DFT results

Crystal	System	Method	Remark	Product desorption energy [eV]
hydroxylated α-cristobalite SiO$_2$(101) with 4.9 single silanols per nm²	etch step (*O)3Si(OH) + HF(g) + HF(g) → (*O)2SiF(OH) + *OH + HF(g) (HF breaking the Si-O back bond, with a second HF as the proton's relay), 1.63 nm² surface cell	r2SCAN+rVV10	not checked against measurements; a better way to the gas may need less	0.62